Co2NiRh (space group I4/mmm); r2SCAN; interband ε2 (3 eV): 15; interband ε2 (5 eV): 5.2
Bi2Sn4Se7 (space group C2/m); r2SCAN+rVV10; resistivity times mean free path along worst axis: 483 ×10⁻¹⁶ Ω m²
Ga2Zn2Cu2Sc (space group C2/m); r2SCAN; absorption of a small sphere in water (400 to 700 nm): 16 μm²/μm³; absorption of a small sphere in water (700 to 1350 nm): 4.4 μm²/μm³
Sn3PtCa2 (space group Fmmm); r2SCAN; mean Bader basin volume (Ca): 15.4 Å³; mean Bader basin volume (Pt): 33.0 Å³; mean Bader basin volume (Sn): 32.7 Å³
K2UMoO6 (space group I4/mmm); r2SCAN+U; field gradient Vzz (K): 0.152 ×10²¹ V/m²; field gradient's asymmetry (K): 0.00; quadrupole coupling size (K): 0.221 MHz; highest NQR line (K): 0.111 MHz; field gradient Vzz (Mo): -7.17 ×10²¹ V/m²; field gradient's asymmetry (Mo): 0.00
C18H14OS2 (space group P-1); r2SCAN+rVV10; electrons per atom (filled shells, S 3p): 3.7; band centre from the valence band top (filled shells, S 3p): -3.72 eV
PdMn2Ti3 (space group P4/mmm); r2SCAN (remark: metallic, and in good metals electrons carry most of the heat); bulk over shear modulus: 2.41; longitudinal sound speed: 6.33 km/s; transverse sound speed: 3.27 km/s; mean sound speed: 3.66 km/s; Debye temperature: 454 K; minimum lattice thermal conductivity: 1.2 W/(m K)
Ga2Pd9Cr (space group P4/mmm); r2SCAN; elastic constant (C11): 210 GPa; elastic constant (C12): 150 GPa; elastic constant (C13): 158 GPa; elastic constant (C33): 205 GPa; elastic constant (C44): 79.2 GPa; elastic constant (C66): 73.3 GPa